Simulation summary

interstitial B at the (211) twin boundary in θ-CuAl2, solute concentration per unit boundary area: 1.36 nm⁻²
functional: PBEsol
remark: not checked against measurements; may include another fault beside the boundary
segregation energy from the same sort of site in bulk CuAl2 (negative if bound) (most stable site): -0.64 eV